Simulation summary

Task: estimate the optB88-vdW result for Y3TaN4 in Cmmm.
Answer: V/N 13.3 Å3/atom

Task: estimate the SG4 result for MgNbPd<sub>6</sub> intermetallic in P4/mmm, No. 123.
Answer: formation energy per atom -0.53 eV per atom